[PBEsol] ZrTi₃N₄ (Cmmm): density of electronic states g(E) within roughly 0.2 eV on either side of the Fermi level = 0.406 states/eV per atom
[LDA+SOC] CNb2 (P-3m1): density of electronic states g(E) within roughly 0.2 eV on either side of the Fermi level = 0.486 states/eV per atom, average vF = 2.894 10⁵ m/s
[WC] ZrAg₅ (P4/mmm): density of electronic states g(E) within roughly 0.2 eV on either side of the Fermi level = 0.481 states/eV per atom
[rev-vdW-DF2] MoS₂ (R3̄m), keeping the NbS₂ lattice: density of electronic states g(E) within roughly 0.2 eV on either side of the Fermi level = 0.483 states/eV per atom, average vF = 3.179 10⁵ m/s
[PBEsol] Hf3ZrC2 (Pm), +2% uniaxial strain along [010]: density of electronic states g(E) within roughly 0.2 eV on either side of the Fermi level = 0.543 states/eV per atom, E(ε) − E(0) = 4.896 meV atom⁻¹, σ_uniaxial (tensile > 0) = 4.872 GPa
[LDA] UPtSn (P6̄2m), uniaxially strained by +1.5% along [11̄00]: density of electronic states g(E) within roughly 0.2 eV on either side of the Fermi level = 2.632 states/eV per atom, near-EF spin polarization = 71.78 %, largest atomic spin magnetic moment = 2.194 Bohr magnetons
[PBEsol+SOC] TiAg (P4/mmm): density of electronic states g(E) within roughly 0.2 eV on either side of the Fermi level = 1.198 states/eV per atom
[PBEsol] Ir₃Si (I4/mcm): density of electronic states g(E) within roughly 0.2 eV on either side of the Fermi level = 0.556 states/eV per atom
[rVV10] D019 MoIr₃, uniaxially strained by +3% along [11̄00]: density of electronic states g(E) within roughly 0.2 eV on either side of the Fermi level = 0.636 states/eV per atom
[MS0] Ti₄CN₃ (Cmmm): density of electronic states g(E) within roughly 0.2 eV on either side of the Fermi level = 0.353 states/eV per atom
[rMS-RPBEl] UPSe (P4/nmm), +2.4% uniaxial strain along [001]: density of electronic states g(E) within roughly 0.2 eV on either side of the Fermi level = 1.778 states/eV per atom, near-EF spin polarization = 84.14 %, largest atomic spin magnetic moment = 2.122 Bohr magnetons; vs measured: unstrained UPSe (ZrSiS type, P4/nmm): ordered moment 1.4 μB (for U)
[optB88-vdW] ScPt₅Sb (P4/mmm), under 1.5 GPa pressure: density of electronic states g(E) within roughly 0.2 eV on either side of the Fermi level = 0.173 states/eV per atom
[LDA] ZrPdAuIn (F-43m), +1% biaxial strain in the (111) plane: density of electronic states g(E) within roughly 0.2 eV on either side of the Fermi level = 0.458 states/eV per atom, average vF = 5.706 10⁵ m/s
[HSE06] Co₃Au₃Sn₂ (Pm), keeping the Co₃Cu₃Sn₂ lattice: density of electronic states g(E) within roughly 0.2 eV on either side of the Fermi level = 0.373 states/eV per atom
[HSE06] Au₂AgSb (P4/mmm): density of electronic states g(E) within roughly 0.2 eV on either side of the Fermi level = 0.303 states/eV per atom
[LDA] FeCoB₂ (Amm2), +3% biaxial (100) strain at constant perpendicular cell length: density of electronic states g(E) within roughly 0.2 eV on either side of the Fermi level = 0.686 states/eV per atom, average vF = 2.021 10⁵ m/s, near-EF spin polarization = -38.38 %, largest atomic spin magnetic moment = 1.251 Bohr magnetons
[HISS] Zr₂Fe₂Cu (C2/c): density of electronic states g(E) within roughly 0.2 eV on either side of the Fermi level = 0.318 states/eV per atom
[HSE06] ZrTa₂SiC₄ (P3m1): density of electronic states g(E) within roughly 0.2 eV on either side of the Fermi level = 0.459 states/eV per atom, polycrystalline shear modulus in the Voigt-Reuss-Hill approximation = 61.47 GPa, VRH-averaged elastic modulus E = 166.5 GPa, elastic tensor component C11 = 294.0 GPa, elastic tensor component C12 = 146.7 GPa, elastic tensor component C13 = 145.0 GPa
[r2SCAN+rVV10] Ni₂Mo₂Si₃Ge (P4mm): density of electronic states g(E) within roughly 0.2 eV on either side of the Fermi level = 0.681 states/eV per atom
[r2SCAN+rVV10+SOC] MnN₂Se₂ (P3̄m1): density of electronic states g(E) within roughly 0.2 eV on either side of the Fermi level = 0.131 states/eV per atom, largest atomic spin magnetic moment = 3.333 Bohr magnetons, max. abs. orbital moment on a single atom = 0.027 Bohr magnetons
[HSE06] Hf₂Co₃NiSi₄ (C222): density of electronic states g(E) within roughly 0.2 eV on either side of the Fermi level = 0.396 states/eV per atom
[PBEsol] Ru₃Ir₄Co (Amm2), uniaxially strained by +1.5% along [100]: density of electronic states g(E) within roughly 0.2 eV on either side of the Fermi level = 1.075 states/eV per atom, E(ε) − E(0) = 4.256 meV atom⁻¹, σ_uniaxial (tensile > 0) = 6.514 GPa
[r2SCAN] CeIrAl₄Sn₂ (P4/mmm) (remark: doubtful: the average over energy may be far from the value at the Fermi level itself, and can even change the other way): density of electronic states g(E) within roughly 0.2 eV on either side of the Fermi level = 0.672 states/eV per atom
[PBEsol] SrPtCuGa₂ (P4/nmm), ε_biax = +0.5% in the (001) plane (remark: doubtful): density of electronic states g(E) within roughly 0.2 eV on either side of the Fermi level = 0.507 states/eV per atom